{"formula": "monoclinic hafnium dioxide", "sg": "P21/c", "case": "Li(i)-N(O), charge -1, spin 1/2, on the O site with 4 Hf at a mean 2.20 Å, about C1 symmetry, nucleus: Hf with 7 O at 2.05 to 2.24 Å, 3.41 Å from the atom with the most spin", "xc": "PBEsol on HSE06 geometries", "remark": "hardly checked against measurements for such a metal; this charge is never the stable one; the orbital term is left out, and may be large; the isotropic part lacks core polarization", "Hf-177 isotropic HFCC [MHz]": 22.5, "¹⁷⁷Hf anisotropic hyperfine parameter b (A∥ = a + 2b) [MHz]": -1.16}
{"formula": "ordered Hf0.5Zr0.5O2", "sg": "Pc", "case": "V(O)-Si(Hf), polar orthorhombic phase, Hf and Zr in alternate (001) planes, charge +1, spin 1/2, on the O site with 2 Hf and 2 Zr at a mean 2.19 Å, about C1 symmetry, nucleus: Hf with 7 O at 2.07 to 2.26 Å, 3.77 Å from the atom with the most spin", "xc": "PBEsol on HSE06 geometries", "remark": "hardly checked against measurements for such a metal; this charge is never the stable one; the isotropic part lacks core polarization", "Hf-177 isotropic HFCC [MHz]": 12.8, "¹⁷⁷Hf anisotropic hyperfine parameter b (A∥ = a + 2b) [MHz]": 0.53}